First-principles data

r²SCAN gives silver grain boundary diffusion in fcc gold at the Σ9 (221)[1-10] symmetric tilt GB (remark: this method missed its lab check) an energy of the segregated solute minus that at its most stable site in bulk Au of -0.03 eV.